Simulation summary

G0W0 from r2SCAN predicts that Ga4SnSb2Se (I-42m) has a calculated G0W0 band gap used for the scissor correction of the spectrum of 0.49 eV and a calculated Eg (G0W0) of 0.49 eV. G0W0 from r2SCAN gives rock-salt MgS (Fm-3m) a calculated G0W0 band gap used for the scissor correction of the spectrum of 4.78 eV and a calculated Eg (G0W0) of 4.78 eV.